DFT results

CsSnFBr₂ [P2₁/m]
functional: hybrid DFT (HSE06)
formation energy from the elements: -1.76 eV per atom

In₆AlP₆Sb [R3m]
functional: hybrid DFT (HSE06)
formation energy from the elements: -0.32 eV per atom

CsRbSiH₆ [F4̄3m]
functional: DFT (LDA)
formation energy from the elements: -0.35 eV per atom

Y3CuO6 [P2/m]
functional: SevenNet-0 (machine-learned potential)
formation energy from the elements: -2.79 eV per atom

Mn₄Zn₃GaGe₄ [Amm2]
functional: hybrid DFT (HSE06)
remark: doubtful
formation energy from the elements: -0.04 eV per atom

SrAuSn [P6₃/mmc]
functional: WC
remark: doubtful: it relaxed to a cell whose proportions differ from the given one's by over 8%
formation energy from the elements: -0.72 eV per atom

InGa₂AlSbAs₃ [Amm2]
functional: SCAN
remark: doubtful: it includes the strain energy of another functional's geometry
formation energy from the elements: -0.30 eV per atom

GaAl₄As₅ [Imm2]
functional: N12
formation energy from the elements: -0.33 eV per atom

FeCu3C6N6 [P-31m]
functional: DFT (PBEsol)
formation energy from the elements: 0.35 eV per atom

HgPbSn₂Te₄ [P2/m]
functional: hybrid DFT (HSE06)
remark: doubtful: it includes the strain energy of another functional's geometry
formation energy from the elements: -0.25 eV per atom

Hg₂OTe [Cm]
functional: MACE-MPA-0 (machine-learned potential)
formation energy from the elements: -0.22 eV per atom

WMoC [P3̄m1]
functional: DFT (PBEsol)
formation energy from the elements: -0.09 eV per atom

Ti₄AlN₂S [P6̄m2]
functional: r2SCAN-L
formation energy from the elements: -1.45 eV per atom

Li₂TlAsSe₄ [I4̄2m]
functional: DFT (r2SCAN)
formation energy from the elements: -0.69 eV per atom

ReSSe [F4̄3m]
functional: MACE-MPA-0 (machine-learned potential)
formation energy from the elements: -0.50 eV per atom

Zr2TiHfO8 [Imm2]
functional: hybrid DFT (HSE06)
formation energy from the elements: -3.52 eV per atom